Calculated properties

1. monoclinic AsBeFO₄Ra (Cc): r2SCAN+rVV10 net spin moment 0.00 μB/atom
2. orthorhombic CaInPt (Pnma): r2SCAN+rVV10 bulk elastic modulus 85 GPa
3. Cd3(BO3)2 (P-1): HSE06 calculated E_g (direct) 3.62 eV
4. monoclinic AgAuS₃Te (P2₁/c): r2SCAN ΔE_f -0.04 eV per atom